Calculations on Ge3SSeTe4 in P3m1 with BEEF-vdW (remark: doubtful: it relaxed to a cell whose proportions differ from the given one's by over 8%) yield a heat of formation of 0.04 eV per atom.
With PET-MAD-S 1.6+D3(BJ) (machine-learned potential), we obtain for Hg4SSe2Te in I-42m a heat of formation of -0.23 eV per atom.
Calculations on Pb4SiGe3 in P3m1 with MS-B86bl (remark: doubtful: it includes the strain energy of another functional's geometry) yield a heat of formation of 0.31 eV per atom.
Calculations on W3S5Se in P3m1 with optPBE-vdW yield a heat of formation of -0.87 eV per atom.
Calculations on Y3ScS6 in Cm with PET-OMAD-S+D3(BJ) (machine-learned potential) yield a heat of formation of -2.14 eV per atom.
Calculations on Rb2Mg2SbBi in P4mm with HSE06 hybrid DFT yield a heat of formation of -0.62 eV per atom.
With DFT (PBEsol), we obtain for Y4Zr4PbSb3 in I4mm a heat of formation of -0.79 eV per atom.
Calculations on KNaHgTe2 in I-4m2 with r2SCAN meta-GGA yield a heat of formation of -0.81 eV per atom.
With BLYP, we obtain for VMn2 in I4/mmm a heat of formation of -0.10 eV per atom.
Calculations on Pb2GeSiTe8 in C2/m with optB86b-vdW (remark: doubtful: it includes the strain energy of another functional's geometry) yield a heat of formation of 0.10 eV per atom.
With DFT (PBEsol), we obtain for NbMo7C4 in P3m1 a heat of formation of -0.21 eV per atom.
With r2SCAN meta-GGA, we obtain for half-Heusler ZrIrAs in F-43m a heat of formation of -1.09 eV per atom.
Calculations on Zr2W2C3 in R-3m with PET-OMat-S (machine-learned potential) yield a heat of formation of -0.52 eV per atom.
With vdW-DF-C09, we obtain for Ti4WMo3C4 in R3m (remark: doubtful: it includes the strain energy of another functional's geometry) a heat of formation of -0.46 eV per atom.
With rVV10, we obtain for Zr3S3Se2Te in P3m1 a heat of formation of -1.42 eV per atom.
With r2SCAN meta-GGA, we obtain for SnCSi6 in Cm a heat of formation of 0.29 eV per atom.
With DFT (PBEsol), we obtain for SrSbS2Cl in C2/m a heat of formation of -1.30 eV per atom.
Calculations on MgMo2Au3 in P4/mmm with MS-B86bl yield a heat of formation of -0.02 eV per atom.
Calculations on Pb4CdTe5 in I4/m with r2SCAN meta-GGA yield a heat of formation of -0.48 eV per atom.
Calculations on RuNiGe in P4/nmm with AM05 yield a heat of formation of -0.14 eV per atom.
Calculations on Cs2Ge2BrCl5 in Cm with r2SCAN+rVV10 yield a heat of formation of -1.51 eV per atom.
With WC, we obtain for MgTi2Mo in P4/mmm a heat of formation of -0.02 eV per atom.
Calculations on La3Ni2Au2 in C2/m with rev-vdW-DF2 (remark: doubtful: it includes the strain energy of another functional's geometry) yield a heat of formation of -0.65 eV per atom.
Calculations on LaPtIrP2 in I-4m2 with HSE06 hybrid DFT yield a heat of formation of -0.97 eV per atom.